Q: What does DFT-r2SCAN give for the (101) surface of MgNi4Al8 [I4/mmm] (no spin)?
A: The E_surf is 1.60 J/m².

Q: What does DFT-r2SCAN give for tetragonal YBiV2O8 [#119]?
A: The total magnetic moment per atom is 0.00 Bohr magnetons per atom.

Task: estimate the DFT-r2SCAN result for cubic BaSrLuBiO6 [#216].
Answer: heat of formation -2.63 eV atom⁻¹

Q: What does DFT-r2SCAN give for tetragonal Nb5W3 [#123]?
A: The energy width of the hyperbolic regime is 0.00 eV, the chroma C* is 2, the color coordinate L* is 80.4, the color coordinate a* is 1, the b* component in CIE L*a*b* color space is 1 and the minimum ħω_p over polarizations is 6.03 eV.

Q: What does r2SCAN+rVV10 give for rhombohedral ZnGa4As4S [#160]?
A: The calculated smallest valence-to-conduction band separation at the same k-point is 1.08 eV.

Task: estimate the DFT-r2SCAN result for the (105) facet of ThCr2Si2-type YIr2Si2.
Answer: vacuum work function 4.02 eV

Task: estimate the DFT-r2SCAN result for tetragonal In4GeS3 [#139].
Answer: heat of formation -0.44 eV atom⁻¹

Q: What does DFT-r2SCAN give for CrHf4N5 [R-3m]?
A: The V/N is 11.1 Å³ per atom.

Task: estimate the DFT-r2SCAN result for L12 Cu3Al [#221].
Answer: mass density 7.46 g/cm^3, energy relative to the most stable decomposition products 12 meV/atom and electronic DOS g(E_F) 0.28 per eV per atom

Q: What does r2SCAN+rVV10 give for cubic ordered Cd0.25Zn0.75S [#215]?
A: The V/N is 20.7 Å³ per atom.

Q: What does Ziman's formula (on r2SCAN's electron-phonon coupling, with PBEsol's spin-orbit correction) give for rhombohedral Sc3Te4 [#160]?
A: The relative increase in electron-phonon resistivity with temperature at room temperature in r²SCAN (spin-orbit correction included, if any) is 0.355 % per K.

Q: What does DFT-HSE06 give for rocksalt-derived Mg2NbN3 [#12]?
A: The calculated smallest valence-to-conduction band separation at the same k-point is 2.23 eV, the calculated band gap in the presence of spin-orbit coupling is 1.82 eV, the mass density is 4.92 g/cm^3 and the energy relative to the most stable decomposition products is 18 meV/atom.

Task: estimate the DFT-HSE06 result for 9R perovskite barium metasilicate.
Answer: calculated smallest valence-to-conduction band separation at the same k-point 5.69 eV, mass density 6.03 g/cm^3 and energy relative to the most stable decomposition products 284 meV/atom
As measured, BaSiO3 (P212121) has a density of 4.4 g/cm³.

Q: What does DFT-r2SCAN give for the (10-12) facet of trigonal CaSnTeO6 [#149] (remark: may be polar)?
A: The E_surf is 1.20 J/m².

Q: What does r2SCAN, from the optical spectrum give for Fe3Ir [Fm-3m]?
A: The Drude plasma frequency is 5.56 eV.

Q: What does DFT-r2SCAN give for Ag2CuCoO4 [P2/m] (no spin)?
A: The V/N is 11.4 Å³ per atom.